{"compound": "Sr3Hf2ZrO9", "space_group": "P4/mmm", "method": "PBE", "V/N [Å^3/atom]": 14.3}
{"compound": "MnFeNi2", "space_group": "Imm2", "method": "LDA", "N(E) within ~0.4 eV of E_F [states/eV per atom]": 1.490, "maximum atom-resolved spin moment [μB]": 1.735}
{"compound": "rhombohedral ordered Sn0.1Ge0.1Si0.8", "space_group": "R3m, No. 160", "method": "PBE", "formation enthalpy [eV atom⁻¹]": 0.08}
{"compound": "tetragonal Ca3Hf3Al2C2", "space_group": "P-4m2, No. 115", "system": "under uniaxial strain of +0.5% in the [110] direction", "method": "PBE", "N(E) within ~0.2 eV of E_F [states/eV per atom]": 0.342, "E_strained − E_unstrained [meV/atom]": 0.248, "σ_uniaxial (tensile > 0) [GPa]": 0.805}
{"compound": "cubic Cr4C3N", "space_group": "Pm-3m, No. 221", "method": "PET-OMat-S (machine-learned potential)", "remark": "not the ground state", "formation enthalpy [eV atom⁻¹]": -0.01}
{"compound": "BaBiO2Cl", "space_group": "Cmcm", "method": "r2SCAN+D4", "harmonic mean of the directional hole effective masses [m_e]": 2.699}
{"compound": "cubic ordered NaBr0.25Cl0.75", "space_group": "Pm-3m, No. 221", "system": "+1.5% biaxial strain parallel to (001)", "method": "PET-MAD-S 1.6 (machine-learned potential)", "V/N [Å^3/atom]": 23.7}
{"compound": "rhombohedral MnPSe3", "space_group": "R-3, No. 148", "system": "P = 4 GPa", "method": "LDA", "magnetic moment per atom [μB per atom]": 0.00}
{"compound": "monoclinic CdMnS2", "space_group": "Cm, No. 8", "method": "PBEsol", "formation enthalpy [eV atom⁻¹]": -0.56}
{"compound": "monoclinic IrSTe", "space_group": "Cm, No. 8", "method": "PET-OMat-S (machine-learned potential)", "V/N [Å^3/atom]": 21.0}
{"compound": "Li6CuZn", "space_group": "P-6m2", "method": "optB88-vdW", "N(E) within ~0.2 eV of E_F [states/eV per atom]": 0.412}
{"compound": "tetragonal TaSbSe5", "space_group": "I4mm, No. 107", "method": "optB88-vdW", "N(E) within ~0.2 eV of E_F [states/eV per atom]": 0.438}
{"compound": "bulk Janus 2H-MoSSe", "system": "P = 1 GPa", "method": "r2SCAN+D3(BJ)", "unit-cell parameter a [Å]": 3.224, "c lattice constant [Å]": 12.46, "calculated density [g cm⁻³]": 6.128, "mean nearest-neighbor separation [Å]": 2.441, "average distance from the Mo site to its 6 nearest neighbors [Å]": 2.460}
{"compound": "SnSi2", "space_group": "Fm-3m", "system": "at 3 GPa", "method": "PBEsol", "calculated E_gap [eV]": 0.00}
{"compound": "hexagonal InSn", "space_group": "P63/mmc, No. 194", "method": "PBE", "calculated density [g cm⁻³]": 6.420, "mean nearest-neighbor separation [Å]": 3.135, "unit-cell parameter a [Å]": 4.674, "c lattice constant [Å]": 6.386, "shortest interatomic distance involving Sn [Å]": 3.135}
{"compound": "cubic BaTiO3", "space_group": "Pm-3m", "method": "r2SCAN", "total-energy difference E − E_Amm2 [meV/atom]": 8.39}